{"formula": "bare NiSi (010) substrate (Pnma axes, b < a, c)", "case": "surface Si atom (bonded to 4 Ni and Si, and to F of the adsorbate; 0.1 Å above the adsorbate-free surface's top heavy atom) beside adsorbed atomic F, surface coverage 0.89 nm⁻²", "xc": "RPBE ΔSCF on r2SCAN+rVV10 geometries", "remark": "its lab check passed, but had no case like this; the thin slab distorts; the surface is metastable, as it has a lower form", "E_B(Si 2p3/2) (E_F = 0, calibrated to one experimental line) [eV]": 100.11, "Si 2p3/2 chemical shift referenced to the substrate's own Si 2p3/2 line [eV]": 0.43}
{"formula": "bare Si(100), with buckled dimers (p(2×2))", "case": "surface Si atom (bonded to 3 Si, and to O of the adsorbate; 0.4 Å below the adsorbate-free surface's top heavy atom) beside intact adsorbed Cr(CO)6, coverage 0.85 per nm²", "xc": "HSE06 ΔSCF on r2SCAN+rVV10 geometries", "remark": "its lab check passed, but had no case like this; less sure, as electrons probably drifted into a level that the hole pulls down", "Si 2p3/2 BE (vs. E_vac of the adsorbate-free surface, one-point calibration to experiment) [eV]": 105.43, "Si 2p3/2 chemical shift referenced to the substrate's own Si 2p3/2 line [eV]": 1.13}
{"formula": "β-Si3N4(0001) with 6.0 NH2 and 6.0 NH per nm²", "case": "Si atom (in ClH7HfN3Si; bonded to 2 H, 2 N and Cl) of the adsorbed product of the step Hf-N-H* + SiH2Cl2 → Hf-N-SiH2Cl* + HCl (earlier: HfCl4 binds at N-H and loses Cl as HCl, then NH3 replaces the grafted group's Cl with NH2, releasing HCl (three times)), coverage 0.67 per nm²", "xc": "HSE06 ΔSCF on r2SCAN+rVV10 geometries", "remark": "its lab check passed, but had no case like this; the product may have lower forms", "Si 2p3/2 BE (vs. E_vac of the adsorbate-free surface, one-point calibration to experiment) [eV]": 104.08, "Si 2p3/2 chemical shift referenced to the substrate's own Si 2p3/2 line [eV]": -0.60}
{"formula": "α-cristobalite SiO2(101) with 4.9 Si-CH3 per nm²", "case": "surface Si atom (bonded to 3 O, and to C of the adsorbate; 2.2 Å below the adsorbate-free surface's top heavy atom) beside reacted hexafluorobutadiene (turned into C5H3F6 (with CH3 from the slab, on Si)), coverage 0.61 per nm²", "xc": "r2SCAN ΔSCF on r2SCAN+rVV10 geometries", "remark": "its lab check passed, but had no case like this; other products may be lower", "Si 2p3/2 BE (vs. E_vac of the adsorbate-free surface, one-point calibration to experiment) [eV]": 107.42, "Si 2p3/2 chemical shift referenced to the substrate's own Si 2p3/2 line [eV]": -0.05, "initial-state part of BE(Si 2p3/2) − BE(substrate Si 2p3/2) [eV]": 0.19, "final-state component of the Si 2p3/2 CLS (referenced to the substrate line) [eV]": -0.24}
{"formula": "hydroxylated m-HfO2(-111) slab with 2.3 singly coordinated and 2.3 bridge-bonded OH groups per nm² of surface", "case": "Si atom (bonded to H and 3 C) of intact adsorbed SiHMe3, surface coverage 0.76 nm⁻²", "xc": "r2SCAN ΔSCF on r2SCAN+rVV10 geometries", "remark": "its lab check passed, but had no case like this", "Si 2p3/2 BE (vs. E_vac of the adsorbate-free surface, one-point calibration to experiment) [eV]": 105.78}
{"formula": "bare CoSi2(111), ending in a Si-Co-Si trilayer", "case": "surface Si atom (bonded to 3 Co and 3 Si, and to O of the adsorbate; 0.1 Å below the adsorbate-free surface's top heavy atom) beside intact adsorbed EtCOOH, coverage 0.91 per nm²", "xc": "PBEsol ΔSCF on r2SCAN+rVV10 geometries", "remark": "its lab check passed, but had no case like this; at best metastable, as a reacted form is lower", "E_B(Si 2p3/2) (E_F = 0, calibrated to one experimental line) [eV]": 99.88, "Si 2p3/2 chemical shift referenced to the substrate's own Si 2p3/2 line [eV]": 0.30}
{"formula": "clean (001)-oriented C54 TiSi2 surface", "case": "surface Si atom (bonded to 3 Si and 4 Ti, and to C of the adsorbate; 0.1 Å above the adsorbate-free surface's top heavy atom) beside intact adsorbed acetone, surface coverage 0.64 nm⁻²", "xc": "RPBE ΔSCF on r2SCAN+rVV10 geometries", "remark": "its lab check passed, but had no case like this; the thin slab distorts; the surface is metastable, as it has a lower form", "E_B(Si 2p3/2) (E_F = 0, calibrated to one experimental line) [eV]": 99.34, "Si 2p3/2 chemical shift referenced to the substrate's own Si 2p3/2 line [eV]": 0.26}
{"formula": "bare amorphous InGaZnO4 substrate", "case": "Si atom (in Cl5Si2; bonded to 3 Cl and Si) of reacted Si2Cl6 (split into Cl5Si2 (on O and Zn) and Cl (on Ga)), surface coverage 0.86 nm⁻²", "xc": "HSE06 ΔSCF on r2SCAN+rVV10 geometries", "remark": "its lab check passed, but had no case like this; one small patch, and a learned potential made the glass; other products may be lower", "Si 2p3/2 BE (vs. E_vac of the adsorbate-free surface, one-point calibration to experiment) [eV]": 109.06}